DFT results

[TASK] substitutional Ge_Si near the interface of SiO2 on a Si3N4 substrate, interface 2, depth 0.9 Å into a-SiO2, CN(N) = 1, CN(O) = 3 (remark: one site in one model; a metastable level in HSE06; the same calculation in HSE06 missed its lab check): (0/-1) charge transition level above the VBM of amorphous Si3N4 = 2.76 eV, (-1/-2) charge transition level above the VBM of amorphous Si3N4 = 2.80 eV